First-principles data

According to LDA, bilayer InSe (parallel, AbbA BccB stacking) (1 GPa pressure applied perpendicular to the layers, first letter is the lowest site, anion sites in capitals) (remark: not checked against measurements) has a valence band edge referenced to the upper vacuum level of -5.732 eV and an energy of the conduction band bottom with the top-side vacuum level set to zero of -4.728 eV.
According to rev-vdW-DF2, a van der Waals heterostructure of monolayer PtSe2 on polar monolayer Ga2Se3 (α-In2Se3 structure) (1×1/1×1 stacking, polar layer strained to match, polarization pointing toward PtSe2 on its tetrahedral side) (remark: not checked against measurements) has a valence band edge referenced to the upper vacuum level of -5.075 eV and an energy of the conduction band bottom with the top-side vacuum level set to zero of -4.524 eV.
At the optB86b-vdW level, monolayer WS2 on a polar monolayer of CuBiP2S6 (2×2 on 1×1 cells, the polar layer strained to fit, the polar layer's dipole away from WS2, which lies on its side without the Cu) (remark: not checked against measurements) shows a valence band edge referenced to the upper vacuum level of -5.887 eV and an energy of the conduction band bottom with the top-side vacuum level set to zero of -4.385 eV.
According to rev-vdW-DF2 with spin-orbit coupling, monolayer MoSe2 capped with two WSe2 layers in an overall AbA BaB AcA registry (lowest layer first) (sites labeled bottom to top, uppercase for anions and lowercase for cations, strained to the same lattice parameter) (remark: not checked against measurements) has an Ev(K) vs. top-surface vacuum level of -5.083 eV, a wavefunction weight on layer 1 from the bottom at the valence band edge Ev of 0.00 %, a wavefunction weight on layer 2 from the bottom at the valence band edge Ev of 1 %, a wavefunction weight on layer 3 from the bottom at the valence band edge Ev of 99 %, a CBM at 0.56 of Γ→K vs. vacuum (top surface) of -4.181 eV and a share of the CBM partial charge density in layer 1 from the bottom of 46 %.